Simulation summary

- Ti4C3O (space group Pm-3m): WC (remark: doubtful: it includes the strain energy of another functional's geometry) enthalpy of mixing ΔH_mix from the Fm-3m end members TiC and TiO -106.6 meV atom⁻¹